Calculated properties

* Sr$_5$Mn$_5$O$_{13}$ in P4/m: r2SCAN+U energy above hull 4 meV/atom, density 5.40 g/cm³
* Gd$_{11}$Y$_5$O$_{24}$ in C2: DFT (r2SCAN) energy above hull 0.0 meV/atom, cohesive energy 7.09 eV/atom, density 6.86 g/cm³
* Y$_2$MnFeO$_6$ in P2$_1$/c: r2SCAN+U energy above hull 20 meV/atom, density 5.65 g/cm³
* Tl2CdSnTe4 in I-42m: r2SCAN+rVV10 energy above hull 0.0 meV/atom, cohesive energy 2.82 eV/atom, density 7.31 g/cm³, formation energy with spin-orbit coupling -0.345 eV/atom